Computed values

With HSE06 hybrid DFT, we obtain for cubic ordered Si$_{0.375}$Ge$_{0.625}$ (P-43m) (remark: doubtful: it includes the strain energy of another functional's geometry) an energy of mixing from Ge and Si in the Fd-3m structure of 15.72 meV/atom.